Calculated properties

Task: estimate the DFT (PBEsol) result for LiBa2NTe (P4/mmm) (remark: doubtful: two programs disagree under PBEsol).
Answer: lowest optical phonon frequency at Γ (imaginary shown as negative) -40.98 cm⁻¹

Task: estimate the r2SCAN meta-GGA result for orthorhombic LiGaSSe (I2₁2₁2₁) (-1% (010) biaxial strain).
Answer: lowest optical phonon frequency at Γ (imaginary shown as negative) 90.67 cm⁻¹

Task: estimate the rVV10 result for monoclinic ZnN₆ (P2₁/c) (+1.5% (100) biaxial strain).
Answer: lowest optical phonon frequency at Γ (imaginary shown as negative) 29.81 cm⁻¹

Task: estimate the BEEF-vdW result for tetragonal K₂TeCl₄ (I4/mmm).
Answer: lowest optical phonon frequency at Γ (imaginary shown as negative) 52.17 cm⁻¹

Q: What does DFT (PBEsol) give for rhombohedral K₂BaSnI₆ (R3) (ε_[112̄0] = -0.8%, uniaxial)?
A: The lowest optical phonon frequency at Γ (imaginary shown as negative) is 25.12 cm⁻¹.

Q: What does HSE06 hybrid DFT give for cubic LiAg₂Si (Fm3̄m)?
A: The lowest optical phonon frequency at Γ (imaginary shown as negative) is 98.11 cm⁻¹.

Q: What does PET-MAD-S 1.6 (machine-learned potential) give for NiB2 (P63/mmc)?
A: The lowest optical phonon frequency at Γ (imaginary shown as negative) is 176.5 cm⁻¹.

Q: What does MACE-MPA-0 (machine-learned potential) give for BaLiSn (P63/mmc)?
A: The lowest optical phonon frequency at Γ (imaginary shown as negative) is -65.09 cm⁻¹.